In16Se11S (space group Pm) by PBEsol (remark: doubtful: it includes the strain energy of another functional's geometry) → enthalpy of mixing ΔH_mix from the Pnnm end members In4Se3 and In4S3 1.739 meV/atom